First-principles data

Na2VO(P2O7) (space group P4bm, #100) / harmonic phonons (r2SCAN+U, with PBEsol+U's Born charges) / lowest ω_opt(Γ) (r2SCAN+U, < 0 if imaginary): -38 cm^-1 / highest Γ-point phonon frequency without LO-TO splitting (r2SCAN+U): 1224 cm^-1 / minimum phonon frequency over cell-doubling q-points calculated with r2SCAN+U (negative values indicate imaginary modes): -113 cm^-1 / r2SCAN+U most negative phonon frequency (0 if no imaginary modes): -113 cm^-1 / maximum phonon frequency (r2SCAN+U): 1270 cm^-1
Re8RuAl2Si3 (space group P4mm, #99) / r2SCAN / mass per unit volume: 15.11 g cm⁻³ / decomposition energy (negative if stable): 5 meV atom⁻¹ / cohesive energy per atom: 6.61 eV/atom / DOS(EF): 0.26 per eV per atom
MgRh6Ir (space group Fm-3m, #225), wavelength: 633, thickness: 10 / PBEsol / volume-normalized absorption cross-section of a small spherical particle in water, averaged over λ = 400–700 nm: 9.2 μm² per μm³ / volume-normalized absorption cross-section of a small spherical particle in water, averaged over λ = 700–1350 nm: 1.6 μm² per μm³ / mean interband contribution to Im ε between 800 and 2500 nm: 80.7
ScAlGe (space group Cmcm, #63) / r2SCAN / e-ph-limited resistivity at room temperature, minimised over current direction: 16.03 μΩ-cm / ratio of the largest to the smallest principal resistivity: 1.89 / phonon contribution to the resistivity at 77 K (Ziman formula, r2SCAN meta-GGA): 2.41 μΩ-cm / r2SCAN phonon-limited TCR at room temperature: 0.381 % per K / Drude relaxation time at room temperature (r2SCAN): 14.3 fs / Drude plasma frequency calculated with r2SCAN: 4.07 eV
Na2ZnH4 (space group Fd-3m) / r2SCAN / formation energy: -0.15 eV/atom
Nd2Zr2O7 (space group Fd-3m), element: Nd / r2SCAN, harmonic / softest optical mode frequency at the Γ point (r2SCAN, negative for an unstable mode): 45 cm^-1 / ω_max(Γ) (r2SCAN, no LO-TO splitting): 752 cm^-1 / lowest r2SCAN phonon frequency at zone-boundary points q = G/2 (negative if imaginary): 46 cm^-1 / softest unstable phonon frequency calculated with the r2SCAN functional (negative, or 0 if there is none): 0 cm^-1 / highest phonon frequency calculated with r2SCAN: 762 cm^-1 / r2SCAN phonon frequency averaged over all modes: 319 cm^-1
sodium antimonite (NaSbO2) (space group C2/c, #15) / r2SCAN / high-frequency dielectric constant ε∞ (r2SCAN): 4.08
KBaIr4Sb4 (space group Cmmm, #65) / r2SCAN+rVV10 / magnetic moment per atom: 0.00 μB/atom
Tl4HfSe4 (space group C2/m) / r2SCAN+rVV10 / calculated band gap: 1.20 eV
BaNiIn2 (space group Cmcm) / r2SCAN, from the optical spectrum / intraband plasma frequency: 3.15 eV
ScBeZn (space group Imma) / PBEsol with the coupling to phonons / Sommerfeld constant γ: 7.71 mJ/(mol K²)
orthorhombic antiperovskite Sr3SiO / r2SCAN+rVV10 / mass per unit volume: 4.03 g cm⁻³ / decomposition energy (negative if stable): -24 meV atom⁻¹ / cohesive energy per atom: 4.23 eV/atom
NaPbCl3 (space group R-3, #148) / r2SCAN+rVV10 / mass per unit volume: 3.96 g cm⁻³ / decomposition energy (negative if stable): 52 meV atom⁻¹ / cohesive energy per atom: 3.32 eV/atom
LuWRe (space group Imma, #74) / r2SCAN / formation energy: -0.16 eV/atom
SrAg2I4 (space group I422, #97) / r2SCAN+rVV10 (remark: without LO-TO splitting) / highest optical phonon frequency at Γ: 142 cm^-1
Dy4TiS6 (space group C2/m, #12) / r2SCAN / modulus of rigidity (G): 47 GPa / E: 116 GPa